Simulation summary

Compound  Case  Theory  Result
homogeneous gas reaction Nb(CH3)3Cl2 + SiF2 → Nb(SiClF2)(CH3)3Cl (bond insertion)  -  ωB97X-D3(BJ)  Nb-Cl distance (broken bond, in the product) 3.58 Å; Nb-Cl Mayer bond order (broken bond, in the product) 0.08; Nb-Si distance (new bond in the product) 2.53 Å; Nb-Si Mayer bond order (new bond in the product) 0.97; Si-Cl distance (new bond in the product) 2.06 Å; Si-Cl Mayer bond order (new bond in the product) 1.12
encounter complex in the gas-phase protolytic reaction of Nb(NH2)2Cl3 with NH3 yielding Nb(NH2)3Cl2 and HCl  spin multiplicity 1  ωB97X-D3(BJ)  Nb-Cl distance (bond that the reaction breaks) 2.36 Å; Nb-Cl Mayer bond order (bond that the reaction breaks) 1.01; H-N distance (bond that the reaction breaks) 1.02 Å; H-N Mayer bond order (bond that the reaction breaks) 0.96; Nb-N distance (bond that the reaction forms) 2.36 Å; Nb-N Mayer bond order (bond that the reaction forms) 0.42